Calculated properties

We ran RPBE//r²SCAN+rVV10 on the reaction SiH3CH3(g) → SiH3* + CH3* (dissociative adsorption) at two neighbouring atoms of a step's edge (bare Si and bare Si) on otherwise H-covered Si(001)-2×1 with unrebonded SB steps (4.73 nm² cell) (remark: not checked against measurements) and found that its E_ads of the unreacted molecule (negative = bound) is 0.22 eV and its reaction energy relative to the separated reactants is -1.42 eV. When the reaction O-H* + SiMe3(OEt) → O-SiMe3* + EtOH (first ligand exchange) on silanol-terminated SiO2(101) in the α-cristobalite structure, αOH = 4.9 OH/nm² (single silanols only) (1.63 nm² supercell) is calculated with ωB97M-V//r²SCAN+rVV10 with a CCSD(T) cluster correction (remark: not checked against measurements), the E_ads of the unreacted molecule (negative = bound) is -0.88 eV, the E_rxn (separated products vs. separated reactants) is -0.47 eV, the reaction energy from separated reactants to adsorbed products, before desorption is -1.33 eV and the E_des of the gaseous product is 0.86 eV.